Simulation summary

| Crystal | Space group | System | Functional | Remark | Result |
|---|---|---|---|---|---|
| cubic Cr23C6 | Fm-3m, #225 | Cl_{C} center, 1-in-6 replacement | HISS | - | DOS within ~0.4 eV of EF 0.454 states/eV per atom |
| Sr3TaTi2O9 | P-3m1 | neutral O vacancy (next to 2 Ti), 30-atom cell | GGA-PBEsol | - | DOS within ~0.4 eV of EF 0.312 states/eV per atom |
| tetragonal ordered BaCu2Sn0.5Ge1.5 | P-4m2, #115 | neutral V_{Ba} center, periodic cell with 30 atoms | HSE | - | DOS within ~0.4 eV of EF 0.415 states/eV per atom |
| cubic NiSb2 | Pa-3, #205 | - | r²SCAN | - | DOS within ~0.4 eV of EF 0.327 states/eV per atom |
| tetragonal Sn2AlPt9 | P4/mmm, #123 | neutral V_{Pt} center (site 3 of 4), periodic cell with 24 atoms | HSE | - | DOS within ~0.4 eV of EF 0.356 states/eV per atom |
| tetragonal ordered Mg3In0.75Ga0.25 | P4/mmm, #123 | Au_{Mg} center (site 4 of 5), 1-in-48 replacement | r2SCAN+SOC | - | DOS within ~0.4 eV of EF 0.350 states/eV per atom |
| trigonal SnGeSi4 | P-3m1, #164 | - | DFT-LDA | - | DOS within ~0.4 eV of EF 0.118 states/eV per atom |
| ThSi2-type YSi2 | - | Ag_{Si} center, Ag doping level: 5% | r²SCAN | - | DOS within ~0.4 eV of EF 0.391 states/eV per atom |
| orthorhombic CuNiRuTa | Pmmm, #47 | Sc_{Ta} center, 1-in-8 replacement | r²SCAN | - | DOS within ~0.4 eV of EF 0.370 states/eV per atom |
| trigonal ordered Hf0.5Zr0.5Sb0.5As0.5 | P-3m1, #164 | neutral Hf_{Sb} center, periodic cell with 32 atoms | optB88-vdW | - | DOS within ~0.4 eV of EF 0.508 states/eV per atom |
| cubic Rh3Pu | Pm-3m, #221 | - | LDA+SOC | - | DOS within ~0.4 eV of EF 2.288 states/eV per atom |
| La2IrRh2Hg | C2/m | - | DFT-LDA | - | DOS within ~0.4 eV of EF 0.686 states/eV per atom |
| monoclinic Ag3Ni6NbTi5 | Cm, #8 | large pair separation | OFR2 | - | DOS within ~0.4 eV of EF 0.816 states/eV per atom |
| AuAl7 | Fm-3m | In substituting for Al (next to 12 Al), 1 in 56 | optB88-vdW | doubtful | DOS within ~0.4 eV of EF 0.377 states/eV per atom |
| monoclinic ordered Sn0.125Ge0.875 | C2/m, #12 | - | GFN1-xTB (tight binding) | - | DOS within ~0.4 eV of EF 0.069 states/eV per atom |
| tetragonal Cu2MnMgS4 | I-42m, #121 | Ag_{Cu} center, 1-in-8 replacement | r²SCAN | - | DOS within ~0.4 eV of EF 0.428 states/eV per atom; DOS spin polarization near EF 76.14 %; total magnetization of the cell 12 μ_B; max. atomic spin moment ms 3.738 μ_B |